Simulation summary

With SevenNet-l3i5 (machine-learned potential), we obtain for GaAl5PAs5 (space group #156) (-0.75% equibiaxial strain in (0001)) a cell volume per atom of 18.2 Å3/atom.